Computed values

Crystal; System; Functional; Frequency of the lowest Γ-point optical mode (negative values denote imaginary frequencies) [1/cm]
chalcopyrite copper aluminum ditelluride; -2.4% biaxial strain parallel to (001), zero out-of-plane strain; PET-OMat-S (machine-learned potential); 44.83